Computed values

* TlAg2OsCl8 [P-1]: r2SCAN+rVV10 number of electrons in occupied 6s states per Tl atom 2.0, VBM-referenced center of mass of the occupied Tl 6s partial DOS -3.70 eV, number of electrons in occupied 6p states per Tl atom 0.8, number of electrons in occupied 4d states per Ag atom 9.8, VBM-referenced center of mass of the occupied Ag 4d partial DOS -2.34 eV, number of electrons in occupied 5d states per Os atom 5.9
* tetragonal La₅Ir₂Sn [I4/mcm]: r²SCAN number of electrons in occupied 5d states per La atom 2.1, band center ε_5d − EF of occupied La states -2.03 eV, number of electrons in occupied 4f states per La atom 0.2, band center ε_4f − EF of occupied La states -1.74 eV, number of electrons in occupied 5d states per Ir atom 8.0, band center ε_5d − EF of occupied Ir states -2.62 eV
* monoclinic Ti₂FeSb [P2₁/m]: r²SCAN number of electrons in occupied 5p states per Sb atom 3.9, band center ε_5p − EF of occupied Sb states -4.22 eV
* C4H5N3O5 [Cmc21]: r2SCAN+rVV10 number of electrons in occupied 2p states per C atom 2.0, VBM-referenced center of mass of the occupied C 2p partial DOS -6.27 eV, number of electrons in occupied 1s states per H atom 0.4, VBM-referenced center of mass of the occupied H 1s partial DOS -7.48 eV, number of electrons in occupied 2p states per O atom 4.7, VBM-referenced center of mass of the occupied O 2p partial DOS -3.54 eV
* tetragonal Cs₉ScO₄ [I4/mcm]: r2SCAN+rVV10 number of electrons in occupied 5p states per Cs atom 5.9, band center ε_5p − EF of occupied Cs states -10.55 eV, number of electrons in occupied 3d states per Sc atom 1.4, band center ε_3d − EF of occupied Sc states -3.12 eV, number of electrons in occupied 2p states per O atom 5.3, band center ε_2p − EF of occupied O states -2.87 eV
* tetragonal Ca₂YMg₅ [I4/mmm]: r²SCAN number of electrons in occupied 4d states per Y atom 3.0, band center ε_4d − EF of occupied Y states -1.07 eV
* cubic Ce₄As₃ [I-43d]: r2SCAN+rVV10 number of electrons in occupied 5d states per Ce atom 2.1, number of electrons in occupied 4f states per Ce atom 1.2, band center ε_4f − EF of occupied Ce states -0.52 eV, number of electrons in occupied 4s states per As atom 1.5, band center ε_4s − EF of occupied As states -10.77 eV, number of electrons in occupied 4p states per As atom 3.7
* triclinic C₁₆H₁₉BrO₂S [P-1]: r2SCAN+rVV10 number of electrons in occupied 3p states per S atom 2.8, VBM-referenced center of mass of the occupied S 3p partial DOS -4.79 eV, number of electrons in occupied 4p states per Br atom 5.0, VBM-referenced center of mass of the occupied Br 4p partial DOS -2.62 eV
* monoclinic VCrP₄ [Cm]: r²SCAN number of electrons in occupied 3d states per V atom 4.1, band center ε_3d − EF of occupied V states -2.31 eV, number of electrons in occupied 3d states per Cr atom 5.4, band center ε_3d − EF of occupied Cr states -2.51 eV, number of electrons in occupied 3p states per P atom 3.4, band center ε_3p − EF of occupied P states -4.42 eV
* monoclinic Li₄PdSnO₆ [C2]: r²SCAN number of electrons in occupied 4d states per Pd atom 7.9, VBM-referenced center of mass of the occupied Pd 4d partial DOS -3.42 eV, number of electrons in occupied 5s states per Sn atom 0.7, VBM-referenced center of mass of the occupied Sn 5s partial DOS -6.06 eV, number of electrons in occupied 5p states per Sn atom 0.9, VBM-referenced center of mass of the occupied Sn 5p partial DOS -3.98 eV
* tetragonal Zr₄NiBi₂ [I4/mcm]: r²SCAN number of electrons in occupied 4d states per Zr atom 3.1, band center ε_4d − EF of occupied Zr states -1.78 eV, number of electrons in occupied 3d states per Ni atom 8.7, band center ε_3d − EF of occupied Ni states -2.67 eV, number of electrons in occupied 6s states per Bi atom 1.7, band center ε_6s − EF of occupied Bi states -11.27 eV
* tetragonal ScNi₂Ir [P4/mmm]: r²SCAN number of electrons in occupied 3d states per Sc atom 2.0, band center ε_3d − EF of occupied Sc states -2.66 eV, number of electrons in occupied 3d states per Ni atom 8.8, band center ε_3d − EF of occupied Ni states -1.87 eV, number of electrons in occupied 5d states per Ir atom 8.1, band center ε_5d − EF of occupied Ir states -2.75 eV
* triclinic C₃₀H₃₈N₄O₆S₂ [P-1]: r2SCAN+rVV10 number of electrons in occupied 2p states per N atom 3.7, VBM-referenced center of mass of the occupied N 2p partial DOS -6.45 eV, number of electrons in occupied 3p states per S atom 1.4, VBM-referenced center of mass of the occupied S 3p partial DOS -7.12 eV
* Zr5H8 [I4/m]: r²SCAN number of electrons in occupied 4d states per Zr atom 3.1, band center ε_4d − EF of occupied Zr states -2.70 eV, number of electrons in occupied 1s states per H atom 1.1, band center ε_1s − EF of occupied H states -6.20 eV
* orthorhombic Ga₅P₃Te₂S [Pmm2]: r²SCAN number of electrons in occupied 4s states per Ga atom 1.1, VBM-referenced center of mass of the occupied Ga 4s partial DOS -7.40 eV, number of electrons in occupied 4p states per Ga atom 1.8, number of electrons in occupied 3p states per P atom 3.7, VBM-referenced center of mass of the occupied P 3p partial DOS -3.50 eV, number of electrons in occupied 5s states per Te atom 1.7
* TiTa2Nb [Fm-3m]: r²SCAN number of electrons in occupied 3d states per Ti atom 2.8, band center ε_3d − EF of occupied Ti states -1.31 eV, number of electrons in occupied 5d states per Ta atom 4.0, band center ε_5d − EF of occupied Ta states -1.64 eV, number of electrons in occupied 4d states per Nb atom 4.4, band center ε_4d − EF of occupied Nb states -1.73 eV